With ωB97M-V//r²SCAN+rVV10, we obtain for AlMe2Cl adsorbed on bare GaN(10-10) (coverage 1.01 per nm², intact) (remark: not checked against measurements; at best metastable, as a reacted form is lower in r2SCAN+rVV10) an E_ads (vs. ½ [AlMe2Cl]2) of -2.36 eV.
With r²SCAN+rVV10, we obtain for a single H2O molecule on freestanding graphene with a pore formed by removing one six-carbon ring and substituting O for the 6 edge atoms (remark: r2SCAN+rVV10 missed its lab check on the few such cases measured) an E_ad at the equilibrium physisorption distance (negative means bound) of -0.320 eV and a diffusion barrier through the sheet, starting from the physisorption site of 0.231 eV.
With BEEF-vdW on rescaled rev-vdW-DF2 geometries, we obtain for atomic Cl on the stepped Mo(321) surface (lowest-energy site at a coverage of 1.8 Cl/nm²) (remark: the same calculation in rev-vdW-DF2 missed its lab check on pure metals) an adsorption energy (Cl taken from gaseous HCl minus ½ H2, negative if exothermic) of -2.28 eV.
Calculations on AlCl3* on m-HfO2(001) fluorinated with 7.6 bridging F per nm² (adsorbed without dissociation, 0.95/nm²) with r²SCAN+rVV10 (remark: not checked against measurements; one of several forms of this termination; the surface is metastable, as it has a lower form) yield an E_ads (vs. ½ Al2Cl6) of -1.70 eV.
Calculations on one HF molecule on free-standing pristine hexagonal bilayer SiO2 with rev-vdW-DF2 on r²SCAN+rVV10 geometries (remark: r2SCAN+rVV10 missed its lab check on the few such cases measured) yield an E_ad at the equilibrium physisorption distance (negative means bound) of -0.195 eV and a relative energy ΔE at the minimum within the pore (free-gas reference) of -0.30 eV.
Calculations on O adsorbed on Cu(111) (lowest-energy site at a coverage of 2.0 O/nm²) with r²SCAN+rVV10 on rescaled rev-vdW-DF2 geometries (remark: the same calculation in rev-vdW-DF2 missed its lab check on pure metals) yield a formation energy of adsorbed O from H2O(g) with H2(g) as by-product (negative means exothermic) of 0.60 eV.
With r²SCAN+rVV10, we obtain for (CH3)2AlCl adsorbed on unterminated Ti(0001) (adsorbed without dissociation, 0.84/nm²) (remark: this method missed its lab check; the slab's magnetism is unchecked; the slab's magnetism is probably much exaggerated; at best metastable, as a reacted form is lower in r2SCAN+rVV10) an E_ads (vs. ½ [AlMe2Cl]2) of -1.55 eV.
With HSE06-D3(BJ) on r²SCAN+rVV10 geometries, we obtain for one HF molecule on free-standing pristine monolayer 1H-MoS2 (remark: r2SCAN+rVV10 missed its lab check on the few such cases measured) an E_ad at the equilibrium physisorption distance (negative means bound) of -0.174 eV.
With HSE06-D3//r²SCAN+rVV10, we obtain for AlMe3 adsorbed on bare bixbyite In2O3(111) (adsorbed without dissociation, 0.56/nm²) (remark: not checked against measurements; at best metastable, as a reacted form is lower in r2SCAN+rVV10) an adsorption energy relative to half a TMA dimer in the gas phase of -2.00 eV.
Calculations on Cl adsorbed on Pt(111) (lowest-energy site at a coverage of 2.1 Cl/nm²) with RPBE on rescaled rev-vdW-DF2 geometries (remark: the same calculation in rev-vdW-DF2 missed its lab check on pure metals) yield an adsorption energy (Cl taken from gaseous HCl minus ½ H2, negative if exothermic) of -0.05 eV.
With ωB97M-V//r²SCAN+rVV10, we obtain for AlMe2Cl adsorbed on fluorinated hexagonal La2O3(0001), with 15.0 F per nm² (adsorbed without dissociation, 0.83/nm²) (remark: not checked against measurements; one of several forms of this termination; the surface is metastable, as it has a lower form) an E_ads (vs. ½ [AlMe2Cl]2) of -1.06 eV.
With rev-vdW-DF2, we obtain for atomic F on the Al-terminated γ-TiAl(110) surface (indices of the four-atom cell, 1.5 F atoms/nm², most stable site) (remark: this method missed its lab check on pure metals) an adsorption energy (F taken from gaseous HF minus ½ H2, negative if exothermic) of -1.57 eV.
With BEEF-vdW on rescaled rev-vdW-DF2 geometries, we obtain for an adatom of silicon on the NiAl(110) surface terminated by a mixed aluminum–nickel layer (lowest-energy site at a coverage of 1.4 Si/nm²) (remark: the same calculation in rev-vdW-DF2 missed its lab check on pure metals) an adsorption energy (Si taken from solid Si, negative if exothermic) of 0.35 eV.
With RPBE on rescaled rev-vdW-DF2 geometries, we obtain for O adsorbed on Ta(110) (lowest-energy site at a coverage of 1.6 O/nm²) (remark: the same calculation in rev-vdW-DF2 missed its lab check on pure metals) a formation energy of adsorbed O from H2O(g) with H2(g) as by-product (negative means exothermic) of -2.37 eV.
Calculations on AlCl3 adsorbed on AlN(10-10), with one OH on each top Al and one H on each top N (coverage 1.08 per nm², intact) with HSE06-D3//r²SCAN+rVV10 (remark: not checked against measurements; the surface is metastable, as it has a lower form; a bond of the surface opens) yield an E_ads (vs. ½ Al2Cl6) of -1.68 eV.
Calculations on the reaction InCH3(g) → InCH3* (adsorption of a growth species) on bare (111)B face of GaAs reconstructed with 2×2 periodicity (cell cross-section 1.66 nm² parallel to the surface) with rev-vdW-DF2//r²SCAN+rVV10 (remark: not checked against measurements; a bond of the slab itself opens) yield an energy of adsorption (negative when energetically favourable) of -1.45 eV.
Calculations on C_ad on NbSi2(10-12) (Si termination) (lowest-energy site at a coverage of 1.0 C/nm²) with RPBE on rescaled rev-vdW-DF2 geometries (remark: the same calculation in rev-vdW-DF2 missed its lab check on pure metals) yield a ΔE_ads(C) vs. CH4(g) − 2 H2(g) (< 0 exothermic) of 2.21 eV.
Calculations on one Kr atom on free-standing monolayer h-BN with a triangular nine-atom hole (six B and three N) whose 9 rim atoms each carry one H with RPBE-D3(0) on r²SCAN+rVV10 geometries (remark: r2SCAN+rVV10 missed its lab check on the few such cases measured) yield an E_ad at the equilibrium physisorption distance (negative means bound) of -0.164 eV.
With RPBE-D3//r²SCAN+rVV10, we obtain for AlCl3 adsorbed on bare rutile TiO2(110) (coverage 0.87 per nm², intact) (remark: not checked against measurements; depends on the slab's thickness) an E_ads (vs. ½ Al2Cl6) of -1.44 eV.
With rev-vdW-DF2 on r²SCAN+rVV10 geometries, we obtain for one Ar atom on unsupported pristine single-layer graphene (remark: r2SCAN+rVV10 missed its lab check on the few such cases measured) an E_ad at the equilibrium physisorption distance (negative means bound) of -0.096 eV.
With rev-vdW-DF2//r²SCAN+rVV10, we obtain for AlCl3 adsorbed on hydroxylated β-Ga2O3(010), with 5.8 terminal OH and 5.8 bridging OH per nm² (coverage 0.73 per nm², intact) (remark: not checked against measurements; at best metastable, as a reacted form is lower in r2SCAN+rVV10) an E_ads (vs. ½ Al2Cl6) of -1.65 eV.
With BEEF-vdW on rescaled rev-vdW-DF2 geometries, we obtain for F_ad on NiSi2(111) (Si termination) (lowest-energy site at a coverage of 2.0 F/nm²) (remark: the same calculation in rev-vdW-DF2 missed its lab check on pure metals) an adsorption energy (F taken from gaseous HF minus ½ H2, negative if exothermic) of -1.52 eV.
Calculations on one Cl2 molecule on free-standing monolayer h-BN with a triangular nine-atom hole (six B and three N) whose 9 rim atoms each carry one H with rev-vdW-DF2 on r²SCAN+rVV10 geometries (remark: r2SCAN+rVV10 missed its lab check on the few such cases measured; the gas may also react with the sheet) yield an E_ad at the equilibrium physisorption distance (negative means bound) of -0.390 eV.
With RPBE-D3(0) on r²SCAN+rVV10 geometries, we obtain for one Ne atom on free-standing monolayer h-BN with a six-atom hole (one ring) whose 6 rim atoms each carry one H (remark: r2SCAN+rVV10 missed its lab check on the few such cases measured) an E_ad at the equilibrium physisorption distance (negative means bound) of -0.043 eV.
With HSE06-D3//r²SCAN+rVV10, we obtain for AlMe2Cl adsorbed on β-Si3N4(10-10) with 4.5 NH2 and 4.5 NH per nm² (adsorbed without dissociation, 0.76/nm²) (remark: not checked against measurements) an E_ads (vs. ½ [AlMe2Cl]2) of -1.38 eV.
Calculations on AlMe2Cl adsorbed on amorphous Al2O3 with 7.2 F per nm² (adsorbed without dissociation, 0.90/nm²) with RPBE-D3//r²SCAN+rVV10 (remark: not checked against measurements; one small patch, and a learned potential made the glass; the surface is metastable, as it has a lower form; a bond of the surface opens) yield an E_ads (vs. ½ [AlMe2Cl]2) of -1.14 eV.
With r²SCAN+rVV10, we obtain for AlMe2Cl/Si(111):H with one H on every top Si atom (adsorbed without dissociation, 0.87/nm²) (remark: not checked against measurements) an E_ads (vs. ½ [AlMe2Cl]2) of 0.28 eV.
With rev-vdW-DF2, we obtain for O adsorbed on Rh(111) (lowest-energy site at a coverage of 1.8 O/nm²) (remark: this method missed its lab check on pure metals) a formation energy of adsorbed O from H2O(g) with H2(g) as by-product (negative means exothermic) of 0.14 eV.
Calculations on AlMe3 adsorbed on bare 4H-SiC(11-20) (adsorbed without dissociation, 0.93/nm²) with HSE06-D3//r²SCAN+rVV10 (remark: the same calculation in r2SCAN+rVV10 missed its lab check) yield an adsorption energy relative to half a TMA dimer in the gas phase of -3.06 eV.
With RPBE on rescaled rev-vdW-DF2 geometries, we obtain for atomic O on the stepped Ru(10-15) surface (lowest-energy site at a coverage of 1.0 O/nm²) (remark: the same calculation in rev-vdW-DF2 missed its lab check on pure metals) a formation energy of adsorbed O from H2O(g) with H2(g) as by-product (negative means exothermic) of -0.55 eV.
Calculations on AlMe3 adsorbed on a free monolayer of WS2 (adsorbed without dissociation, 0.72/nm²) with RPBE-D3//r²SCAN+rVV10 (remark: not checked against measurements) yield an adsorption energy relative to half a TMA dimer in the gas phase of -0.19 eV.
Calculations on P_ad on CoSi2(111) (Si termination) (lowest-energy site at a coverage of 2.0 P/nm²) with BEEF-vdW on rescaled rev-vdW-DF2 geometries (remark: the same calculation in rev-vdW-DF2 missed its lab check on pure metals; the thin clean slab is slightly more stable with its upper planes slid) yield an E_ads(P) vs. PH3(g) − 3/2 H2(g) (exothermic if < 0) of -0.54 eV.